Computed values

Within r2SCAN+rVV10, an Ar interstitial (Arᵢ) in BiIn₂Te₃ [Immm] (remark: with one In atom pushed out of its site) is found to have a volume occupied by a single inserted Ar atom of 55.4 Å^3.